Simulation summary

- NiPtF6 (P-31c): PBE largest atomic moment 1.60 μB, magnetisation 0.24 T, lead of parallel spins over the best other order 4 meV per magnetic atom; vs experimental value: NiPtF6 (phase not stated): saturation moment per atom = 0.138 μB (4.2 K)